{"compound": "InGaSe2", "space_group": "R3m", "system": "isolated sheet, 1 ML", "method": "PBE+D3(BJ)", "average distance from each atom to its closest neighbor [angstrom]": 2.574, "geometric thickness (center to center of the outermost atoms) [angstrom]": 5.132, "lattice parameter a [angstrom]": 3.892}